Calculations on the Mo((CH₃)₃CN)2(N(CH₃)₂)2/purge/Si₂H₆/purge sequence for thermal ALD of Mo on Mo(321) (doses: 10 Pa for 2 s then 100 Pa for 10 s, with 5 s purges) with a mean-field microkinetic model on optB88-vdW//rev-vdW-DF2 (worse than guessing on published processes) (remark: this model missed its lab check; every site acts as a step edge in the model; the model has no sink for the precursor's carbon, so any that stays limits growth; saturation is unsure, as dense layers rebuild the surface; no growth of Mo, with solid Si3N4 favoured; that may be false, as this functional puts deposition too far uphill) yield a net Mo deposition per ALD cycle at 100 °C of 0.00 atoms/nm² and a net Mo deposition per ALD cycle at 200 °C of 0.00 atoms/nm².